With SCAN+rVV10, we obtain for Cs4CaF5 (I4/m) a density of states N(E) averaged over approximately E_F ± 0.4 eV of 0.149 states/eV per atom.
Calculations on the Ge3LaPt (1 0 0) surface (I4mm, No. 107) (4.5 Å film) with HSE06 yield a theoretical energy gap of 0.00 eV.
With OFR2, we obtain for MoPtTi2 (P4/mmm, No. 123) a density of states N(E) averaged over approximately E_F ± 0.4 eV of 0.701 states/eV per atom.
With r²SCAN, we obtain for Li4PbS4Se2Sn (Cm, No. 8) a m_e* of 0.75 m_0.